[HSE] all-amorphous Al2O3-on-InGaZn4O7 stack, Ga atom (bonded to 5 O at 1.88 to 2.12 Å; 5.9 Å into the amorphous InGaZn4O7 from the interface) in a stack (remark: one small model of the interface): net charge on Ga from ground-state IAO population analysis = 1.01 e
[HSE] all-amorphous Al2O3-on-InGaZnO4 stack, Ga atom (bonded to 4 O at 1.77 to 1.93 Å; 5.9 Å from the defect's centre; 2.2 Å into the amorphous InGaZnO4 from the interface) at C on O's site with added H (charge +3; 0.3 Å into the amorphous InGaZnO4 from the interface) in a stack (remark: one small model of the interface; includes a wider rearrangement of the stack; atoms move off their sites; a lower structure may be missing): net charge on Ga from ground-state IAO population analysis = 0.99 e